LaReIrSi2 (space group I-4m2); r2SCAN; cell volume per atom 18 Å³ per atom
CaPa2CO4 (space group R-3m); r2SCAN; theoretical band gap 1.2 eV